* glassy InGaZnO4, Ga atom (neighbours O at 1.81, 1.83, 1.86 and 1.90 Å; nearest metal Zn at 2.93 Å; 3.64 Å from the defect) at interstitial H (charge +1; as a hydroxyl; nearest metals In at 2.6 Å, In at 2.7 Å, Ga at 3.0 Å, Ga at 3.0 Å and Zn at 3.4 Å): DFT (r2SCAN) (remark: such values missed their lab check; a learned potential made the glass; the sign means little, as η is near 1) ⁷¹Ga quadrupole coupling C_Q (eQV_zz/h) 14.0 MHz, EFG asymmetry parameter η 0.94
* Al0.5Ga0.5N/GaN(0001) with the Al0.5Ga0.5N coherently strained to the substrate, Al atom (bonded to 4 N at 1.90 to 1.91 Å; 1.0 Å into the Al0.5Ga0.5N from the interface at the N face (000-1) of GaN) in a stack: hybrid DFT (HSE06) (remark: one small model of the interface; the alloy is an ordered stand-in) aluminum partial atomic charge (IAO scheme, ground state) 1.08 e
* electron-attachment-induced fragmentation of vapor-phase RuBr2 into RuBr⁻ and neutral Br: r²SCAN-D4//ωB97X-D3(BJ) (remark: not checked against measurements) thermochemical threshold at 0 K 2.09 eV
* diamond cubic Si, Sn_Si–C_i complex, defect charge of 0: DFT (r2SCAN) (remark: such values missed their lab check; one k-point can split like atoms by about 0.3 eV; the frozen core may make Si's shifts 10 to 20% too large) initial-state Si 2p core-level binding energy shift relative to the pristine crystal for an atom 4.1 Å from the defect center 0.18 eV, initial-state Si 2p core-level shift (CLS) in binding energy vs. pristine bulk, mean over 2 atoms 4.4 Å from the defect centre -0.08 eV, initial-state Si 2p core-level binding energy shift relative to the pristine crystal for an atom 4.7 Å from the defect center -0.24 eV, initial-state Si 2p core-level binding energy shift relative to the pristine crystal for an atom 4.8 Å from the defect center -0.26 eV, initial-state Si 2p core-level shift (CLS) in binding energy vs. pristine bulk, mean over 2 atoms 6.9 Å from the defect centre -0.15 eV
* Ru(acac)3-based thermal ALD of ruthenium on ruthenium (0001) with O2 as the reactant gas, doses: 10 Pa for 2 s then 100 Pa for 10 s, with 5 s purges, acac: acetylacetonate: a mean-field microkinetic model on r²SCAN+rVV10//rev-vdW-DF2 (worse than guessing on published processes) (remark: this model missed its lab check; the model has no sink for the precursor's carbon, so any that stays limits growth; no sign that the precursor is stable) top of the ALD temperature window over a 50 to 400 °C sweep 400 °C
* aqueous conversion of [MoCl(OH)5]²⁻ (octahedral, triplet) to [MoOCl(OH)3]²⁻ (trigonal bipyramidal, triplet), reaction balanced with liquid water: r²SCAN-D4/SMD//B3LYP-D4 with no outer waters (remark: not checked against measurements) standard Gibbs free energy change at 25 °C 18.8 kJ mol⁻¹
* (Zn, Si) co-doped layered hexagonal AlN with 8.33% Zn and 8.33% Si on the cation sites, layers held flat, epitaxial constraint: wurtzite-phase (0001), biaxial strain +2%, single quasirandom configuration, Al40Zn4Si4N48: r²SCAN+rVV10 effective coordination number (ECN) of Al 3.9, mean bond distance of Al to its bonded neighbours 1.868 Å, effective coordination number (ECN) of Zn 3.7, mean bond distance of Zn to its bonded neighbours 1.947 Å, effective coordination number (ECN) of Si 3.9, mean bond distance of Si to its bonded neighbours 1.777 Å
* Mo(110) with one threefold-site O atom per two top-layer Mo atoms (2×1 periodicity), surface Mo atom (bonded to 2 O and 10 Mo, and to Cl of the adsorbate; 1.1 Å below the adsorbate-free surface's top heavy atom; one of 2 alike) beside reacted Cl2 (split into 2 × Cl (on Mo)), adsorbed at a surface density of 0.89 × 10¹⁴ per cm²: r²SCAN+rVV10 (remark: other products may be lower) shortest Mo–O bond 2.05 Å, longest Mo-O bond distance 2.07 Å, shortest Mo-Mo bond distance 2.69 Å, longest Mo–Mo bond 3.17 Å, Mo–Cl bond length to the adsorbate 2.56 Å
* pristine monoclinic HfO2(001), etch step *Hf + *OH + HBr(g) → *Hf-Br + H2O(g) (HBr turning OH into H2O; once the site has reacted with 1 HBr), 1.06 nm^2 surface supercell: rev-vdW-DF2//r²SCAN+rVV10 (remark: not checked against measurements; a higher saddle may lie on the way; a lower path may exist; the reference surface relaxed to a lower form; the saddle covers only a later part of the step; the surface is metastable, as it has a lower form) intrinsic barrier from the adsorbed state 0.38 eV, TS energy relative to separated reactants -0.17 eV, overall barrier including desorption (largest rise from any state to a later one) 0.44 eV
* the aqueous cleavage of the B-F bond of [BF3-F]⁻ by acid hydrolysis with H3O⁺, 3 further explicit waters, etchant at 1 mol/L, direct path with no adduct: PBE0-D3(BJ)/SMD//B3LYP-D4 (remark: this method missed its lab check; the change with temperature is unreliable) log10 of the per-bond transition state theory rate in s⁻¹ at 80 °C in 1 M etchant -7.0, log10 of the per-bond transition state theory rate in s⁻¹ at 160 °C in 1 M etchant -4.6
* aqueous process that converts H2O + In(OH)2(OInF2(H2O))(H2O) to InF2(OH)(H2O) + In(OH)3(H2O), pure water as a continuum only, non-dissociated solutes at 1 mol/L: DLPNO-CCSD(T)/CBS//B3LYP-D4 plus ωB97M-V/SMD solvation (remark: checked against only a few measurements) Gibbs free energy of reaction at 25 °C 40.7 kJ mol⁻¹
* cubic CoSi (P213), point defect Co_i: RPBE + defect scattering theory (remark: not checked against measurements; only the initial slope, as a whole at.% may add far less; may not be converged with the cell's size; the functionals differ widely) residual resistivity per atomic percent in the dilute limit 276 μΩ cm per at.%
* OH-terminated amorphous SiO2 (4.1 OH nm⁻²), dicarbonyl(cyclopentadienyl)(ethyl)ruthenium adsorbed, simulation cell cross-section 1.45 nm²: rev-vdW-DF2//r²SCAN+rVV10 (remark: not checked against measurements; one patch of a glass that a learned potential made; the slab has a lower form) molecular adsorption energy (negative if bound) -0.96 eV
* gaseous HfEt(NMe2)3, name: tris(dimethylamido)(ethyl)hafnium: r²SCAN-D4//ωB97X-D3(BJ) (remark: not checked against measurements; the ion is at best metastable) adiabatic electron affinity -0.53 eV, VDE (anion) 0.46 eV
* atomic O adsorbed on Ge(111), with one H on each top Ge atom, coverage 0.80 per nm²: r²SCAN+rVV10 (remark: at best metastable, as a reacted form is lower in r2SCAN+rVV10; a bond of the surface opens) adsorption-induced deformation energy of the surface 1.37 eV, ΔE_int of the deformed adsorbate and slab -5.96 eV, adsorption energy contribution from nonlocal vdW correlation -0.08 eV, zero-point vibrational energy difference upon adsorption 0.08 eV, maximum adsorbate vibrational wavenumber (harmonic approximation) 806 cm⁻¹
* Co(0001) (clean surface), S atom (in C2H5S; bonded to C, and to 3 Co of the surface) of reacted EtSH (split into C2H5S (on Co) and H (on Co)), adsorbed at a surface density of 1.19 × 10¹⁴ per cm²: r²SCAN ΔSCF on r²SCAN+rVV10 geometries (remark: not checked against measurements; other products may be lower) core-level S 2p3/2 binding-energy shift (relative to S bonded to H and C in gaseous EtSH, after adding the adsorbate-free surface's work function) -1.99 eV, initial-state part of the S 2p3/2 shift (relative to S bonded to H and C in gaseous EtSH, after adding the adsorbate-free surface's work function) 1.78 eV, final-state (screening) part of the S 2p3/2 shift (relative to S bonded to H and C in gaseous EtSH, after adding the adsorbate-free surface's work function) -3.77 eV
* Si substituting for Al at the coincidence interface of NiAl(110) with Si-terminated 3C-SiC(111), A = 1.16 nm² per solute, coincidence lattice of 10:14 surface meshes, azimuthal rotation 10.9°, SiC strained by 1.4% and -0.6%: DFT (r2SCAN) (remark: not checked against measurements; an idealized interface, with no sites tried inside the SiC) impurity segregation energy at the most favourable site with respect to a substitutional lattice site in bulk NiAl (negative = exothermic) -0.55 eV
* periodic (111) heterostructure of alternating SrTiO3 and CaZrO3 perovskite layers, alternating 3 and 1 cation planes, zero stress: HSE06 on r²SCAN+rVV10 geometries (remark: not checked against measurements) total energy relative to the perovskite end members (0.75 SrTiO3 + 0.25 CaZrO3) 95.1 meV per formula unit
* gaseous CFI2, name: fluorodiiodomethyl radical: ωB97M-V//ωB97X-D3(BJ) (remark: not checked against measurements) vertical ionisation energy (VIE) 8.18 eV, electron affinity at the fixed neutral geometry 1.14 eV, adiabatic electron affinity 2.47 eV, VDE (anion) 3.33 eV
* bare (10-10) face of AlN, Si atom (bonded to H and 3 N) of intact adsorbed SiH(NMe2)3, adsorbed at a surface density of 1.08 × 10¹⁴ per cm²: r²SCAN on r²SCAN+rVV10 geometries (remark: at best metastable, as a reacted form is lower) ground-state QTAIM charge of Si 2.92 e, Bader charge on core-ionised Si, counting the hole's positive charge 2.56 e, screening electrons gained by the adsorbate with the core hole (Bader count, which overstates charge transfer) 0.17
* initially bare m-ZrO2(-111) at an oxygen replacement density of 1.5 nm⁻², with 2 F taking the place of each O, reaction O(surface) + 2 HF(g) → 2 F(surface) + H2O(g), 1.33 nm^2 surface supercell: r²SCAN+rVV10 (remark: not checked against measurements) mean energy change of the reaction on going from zero to this coverage -2.60 eV, mean differential reaction energy over the coverage step from 0.8 per nm² to this coverage -2.52 eV
* a-InGaZnO (In:Ga:Zn = 3:1:1), O atom (bonded to 4 In at 2.12 to 2.41 Å), quenched sample no. 2, free of defects: r²SCAN with semicore states (remark: such values missed their lab check; a learned potential made the glass) ¹⁷O QCC (C_Q) 3.22 MHz
* a-InGaZnO (In:Ga:Zn = 5:1:3), O atom (neighbours Ga at 1.90 Å (which has 5 O), Zn at 2.00 Å (4 O), In at 2.22 Å (5 O), In at 2.30 Å (5 O)), quenched sample no. 3, free of defects, convolved with a 1 eV broadening function, energies calibrated on the observed peak of ZnO: r²SCAN with half a core hole (remark: such values missed their lab check; a learned potential made the glass) photon energy at which the O K-edge absorption cross section first reaches 0.25 Mb 532.40 eV, center of gravity of the O K-edge absorption from 528 to 548 eV 538.45 eV, O K-edge XANES peak energy (peak 1 of 2) 534.4 eV, O K-edge NEXAFS peak energy (2nd peak out of 2) 538.3 eV
* reaction NiCp2(g) + SiH3CH3(g) → NiSi(s) + 2 CpH(g) + 1/2 C2H4(g) + H2(g): ωB97M-V with measured sublimation enthalpies and rev-vdW-DF2's formation energy of the solid (remark: this method missed its lab check) ΔH_rxn(298 K) -1.04 eV
* reaction Ti(N(CH3)2)2(NH2)* → Ti(HN(CH3)2)(N(CH3)2)(NH)* on N/Ti-terminated TiN(100): RPBE//rev-vdW-DF2 (remark: this method puts whole depositions too far uphill) ΔEr (each adsorbed species calculated separately) 0.50 eV
* tetragonal HfO4Si (I41/amd), point defect V_O, charge -1, spin 1/2, about Cs symmetry, nucleus: Hf with 7 O at 2.11 to 2.26 Å, 3.36 Å from the atom with the most spin: PBEsol on HSE06 geometries (remark: hardly checked against measurements for such a metal; this charge is never the stable one; the orbital term is left out, and may be large; the isotropic part lacks core polarization) ¹⁷⁷Hf Fermi contact hyperfine interaction 70.7 MHz, b(¹⁷⁷Hf) in A∥ = a + 2b 9.21 MHz
* aniline adsorbed on β-Si3N4(0001) with 6.0 NH2 and 6.0 NH per nm², 0.67 intact molecules per nm²: r²SCAN+rVV10 sum of the net atomic Bader charges over the adsorbate -0.04 e, adsorption-induced change in vacuum level, ΔE_vac 0.54 eV
* amorphous In-Ga-Zn oxide (In:Ga:Zn = 1:3:2), metal atom (of those within 4 Å) whose 1s level changes most at an O vacancy (charge +2): LAK ΔSCF on r²SCAN geometries (remark: not checked against measurements; a learned potential made the glass; without the cell's charged background, about 0.2 eV higher per unit of positive charge; some sites include a lasting rearrangement of the glass) site-averaged Ga 2p CLS (7 Ga sites, site BE minus mean Ga BE in the defect-free film) 0.68 eV, lowest Ga 2p binding energy shift among 7 Ga sites with respect to the Ga average in the defect-free film 0.39 eV, Ga 2p chemical shift with respect to the average Ga 2p binding energy in the defect-free film, highest of 7 sites where that atom is gallium 0.89 eV
* In2O3:Ta (Ia-3, 6.25% of In sites, [Ta] = 1.9×10²¹ cm⁻³), periodic neutral impurity centers of point group 2, first coordination shell of 6 O, pristine r2SCAN lattice vectors, non-SOC calculation: TASK on r²SCAN geometries (remark: not checked against measurements) calculated Eg (undoped host) 2.666 eV
* initially bare bixbyite In2O3(111) surface after replacement of 6.8 O/nm² with Cl (2 Cl per O replaced), reaction O(surface) + 2 HCl(g) → 2 Cl(surface) + H2O(g), 1.78 nm^2 surface supercell: HSE06//r²SCAN+rVV10 (remark: not checked against measurements; a rebuilt layer, which a real surface needn't reach) mean energy change of the reaction on going from zero to this coverage -1.47 eV, mean differential reaction energy over the coverage step from 5.1 per nm² to this coverage -0.91 eV
* F on O's site in amorphous In-Ga-Zn oxide (In:Ga:Zn = 1:1:4), charge +1, as a fluoride ion, with F bonded to Zn at 2.07 Å, Zn at 2.07 Å, Zn at 2.15 Å, In at 2.37 Å: DFT (r2SCAN) (remark: a learned potential made the glass) highest harmonic vibrational frequency of the defect atoms (host fixed) 378 cm⁻¹, atoms-in-molecules (AIM) charge on that fluorine atom -0.80 e
* decomposition of surface-bound CFCOH to surface-bound CFCO and hydrogen adatom on Cu(111): harmonic transition-state theory on r²SCAN+rVV10//rev-vdW-DF2 (remark: the same calculation in rev-vdW-DF2 missed its lab check on barriers) log10 kf(200 °C) in s⁻¹ -0.8, log10 kf(300 °C) in s⁻¹ 1.7, log10 kf(400 °C) in s⁻¹ 3.5, log10(k_rev/s⁻¹) at 300 °C, per site at unit coverages 2.9, log₁₀ of the surface reaction probability per collision from the gas phase at 300 °C 0.0